Computed values

LDA run on CsCl-type cobalt monosilicide (space group No. 221) (remark: doubtful: it includes the strain energy of another functional's geometry) finished: energy per atom referenced to the P213 structure = 216.2 meV/atom